Calculated properties

Formula; Space group; Method; K0 [GPa]
monoclinic FrCsAu6Se4; C2/m, No. 12; PET-MAD-S 1.6 (machine-learned potential); 13
tetragonal La5In3; I4/mcm, No. 140; GGA-PBEsol; 45
BaFeRhP2; I-4m2; r²SCAN; 98
Y4Al3GaO12; P-1; MACE-MPA-0+D3(BJ) (machine-learned potential); 193